DFT results

Li8Hf7N12 (C2/m)
functional: r²SCAN
shear modulus μ: 132 GPa
Young's modulus E: 312 GPa

Nb2MoO8 (Cm)
functional: r²SCAN
shear modulus μ: 58 GPa
Young's modulus E: 152 GPa

Tb3AlBr3 (Pm-3m, No. 221)
functional: r2SCAN+rVV10
shear modulus μ: 35 GPa
Young's modulus E: 86 GPa

PtZn2 (Cmmm)
functional: r2SCAN+rVV10
shear modulus μ: 52 GPa
Young's modulus E: 141 GPa

Ca2GaSbO6 (P2_1/c, No. 14)
functional: r2SCAN+rVV10
shear modulus μ: 92 GPa
Young's modulus E: 236 GPa

BaSiSe2S (Pnma)
functional: r²SCAN
shear modulus μ: 21 GPa
Young's modulus E: 53 GPa

Fe3Ni18Al2B6 (R-3m, No. 166)
functional: r²SCAN
shear modulus μ: 89 GPa
Young's modulus E: 236 GPa

LaSb3S6 (P21/m)
functional: r2SCAN+D4
shear modulus μ: 17 GPa
Young's modulus E: 44 GPa

TaNi5PdTe2 (C2/m, No. 12)
functional: r²SCAN
shear modulus μ: 33 GPa
Young's modulus E: 91 GPa

Na2Ti4O9 (P-3c1)
functional: r2SCAN+rVV10
shear modulus μ: 54 GPa
Young's modulus E: 139 GPa

CaGa2SiAs4 (I-42m)
functional: r²SCAN
shear modulus μ: 18 GPa
Young's modulus E: 48 GPa

RaSi2S5 (Fd-3m, No. 227)
functional: r²SCAN
shear modulus μ: 13 GPa
Young's modulus E: 35 GPa